chalcopyrite silver aluminum sulfide, W-for-Al substitution (W_{Al}), substituted fraction x = 1/10 / r²SCAN+D3(BJ)-ATM / substitution energy 4.42 eV